| crystal | case | method | remark | ¹⁷O quadrupole coupling constant (C_Q) [MHz] |
|---|---|---|---|---|
| InGaZnO4 in a low-density amorphous state at 5.24 g/cm³ | O atom (bonded to 2 In and 2 Zn; 3.94 Å from the defect) at an O vacancy holding one H (charge -1; as H on metal; the missing O was bonded to 2 In and 2 Zn; nearest metals Zn at 2.1 Å, In at 2.2 Å, In at 2.3 Å, Zn at 2.3 Å and Ga at 3.4 Å) | LAK on r²SCAN geometries | such values missed their lab check; a learned potential made the glass; it may ionize in a larger cell; metals trap two of the electrons, and in HSE06 such forms are almost never as stable as charge +1 | 4.15 |